compound  space group  system  method  result
S₂WZr  Pmm2  -  RPBE  density of states within about 0.2 eV of the Fermi level 0.547 states/eV per atom; mean Fermi velocity 4.600 10⁵ m/s
LaRh2Ge2  I4/mmm  -  PBE  density of states within about 0.2 eV of the Fermi level 0.529 states/eV per atom
tetragonal N₃Nb₄  -  +1% biaxial strain in the (001) plane  PW91  density of states within about 0.2 eV of the Fermi level 0.411 states/eV per atom
HfAuGa  P-6m2  +4.5% biaxial strain in the (0001) plane, other dimensions held  vdW-DF-C09  density of states within about 0.2 eV of the Fermi level 0.497 states/eV per atom; energy relative to the unstrained cell 76.97 meV/atom; mean in-plane stress, positive in tension 13.47 GPa
Co₂Ge₆Pt  Immm  -  PBE  density of states within about 0.2 eV of the Fermi level 0.348 states/eV per atom
TiWC  P3m1  -  PBEsol  density of states within about 0.2 eV of the Fermi level 0.345 states/eV per atom; mean Fermi velocity 2.229 10⁵ m/s; shear modulus (Hill average) 124.9 GPa; Young's modulus (Hill average) 322.5 GPa; elastic constant C11 474.4 GPa; elastic constant C12 170.8 GPa
ZrNbCN  P4/mmm  -0.5% uniaxial strain along [001]  WC  density of states within about 0.2 eV of the Fermi level 0.359 states/eV per atom; mean Fermi velocity 7.864 10⁵ m/s; energy relative to the unstrained cell 0.666 meV/atom; uniaxial stress, positive in tension -3.389 GPa
Co2Ag3Cu  P2/m  -  PBE  density of states within about 0.2 eV of the Fermi level 0.879 states/eV per atom; spin polarisation near the Fermi level -65.99 %; largest spin moment on one atom 1.756 μB